band alignment in G0W0 (on r2SCAN's bands) run on Na2BiTaO6 (space group P21/c), (010) surface finished: quasiparticle ionisation energy (IE) from G_0W_0 = 7.65 eV, electron affinity χ of the lowest-energy surface from G_0W_0 = 4.59 eV
band alignment in G0W0 (on r2SCAN's bands) run on V2W2O11 (space group P-1, No. 2), (10-1) slab (remark: a learned potential puts a cut that couldn't be used 0.22 J/m² lower) finished: quasiparticle ionisation energy (IE) from G_0W_0 = 8.88 eV, electron affinity χ of the lowest-energy surface from G_0W_0 = 6.53 eV
band alignment in G0W0 (on r2SCAN's bands) run on ScRhTe (space group F-43m), (110) surface finished: quasiparticle ionisation energy (IE) from G_0W_0 = 3.90 eV
band alignment in G0W0 (on r2SCAN's bands) run on V2W2MoO14 (space group Pmmn, No. 59), (001) slab (remark: the crystal distorts in a learned potential) finished: quasiparticle ionisation energy (IE) from G_0W_0 = 8.71 eV, electron affinity χ of the lowest-energy surface from G_0W_0 = 6.87 eV